Calculated properties

Formula & Space group & Method & Result \\
\hline
Rb$_{3}$DyHo$_{2}$O$_{6}$ & C2/m, No. 12 & DFT (r2SCAN) & effective hole mass parallel to a 1.9 m₀; m*$_{h}$,b 2.0 m₀; hole effective mass perpendicular to the ab plane 3.5 m₀ \\
PaGe3 & Pm-3m & DFT (r2SCAN) & ratio of absorption cross-section to particle volume for a small sphere suspended in water at wavelengths of 400 to 700 nm 11 μm²/μm³; ratio of absorption cross-section to particle volume for a small sphere suspended in water at wavelengths of 700 to 1350 nm 5.1 μm²/μm³ \\
LaPt$_{2}$InSi & P4/nmm, No. 129 & DFT (r2SCAN) & shear modulus 35.1 GPa; elastic modulus 96.5 GPa; Poisson's ratio ν 0.38; mass per unit volume 11 g/cm3; bulk modulus (K) 129 GPa; A$_{U}$ 0.71 \\
Sc6Pd2Zn & Immm & DFT (r2SCAN) & volume 21 Å³ per atom \\